Calculated properties

[LDA (VWN)] CaTi2Ir2 in I4/mmm: theoretical band gap = 0.00 eV
[TPSS] VHfCo2 in P4/mmm, No. 123: theoretical band gap = 0.00 eV
[HISS] In2Rh in Fm-3m, No. 225: theoretical band gap = 0.00 eV
[rSCAN] RbAgSnCl6 in P312, on the lattice of CsAgSnCl6: theoretical band gap = 2.24 eV
[HSE06 hybrid DFT] CdSiBr6 in R-3, No. 148: theoretical band gap = 2.18 eV
[r2SCAN+SOC] AgAu3 in Pmm2, No. 25, at 4.5 GPa: theoretical band gap = 0.00 eV
[HSE06 hybrid DFT] Mg3Sr2AsP7 in Cm, No. 8: theoretical band gap = 1.52 eV
[HSE06 hybrid DFT] Na4AuIBrCl in P2/m, +1.6% uniaxial strain along [001], other dimensions held: theoretical band gap = 2.84 eV
[SOGGA] Al6AgCuW4 in C2/m, No. 12: theoretical band gap = 0.00 eV
[HLE17] Sc2RhZn3 in R-3m: theoretical band gap = 0.00 eV
[vdW-DF3-opt1] Mg2RbCsAs2 in P4mm, No. 99, on the lattice of CsRbMg2P2: theoretical band gap = 1.29 eV
[WC] Nb3Al in P4/mmm: theoretical band gap = 0.00 eV; vs measured: Nb3Al (phase not stated): band gap 0 eV (a metal, no gap)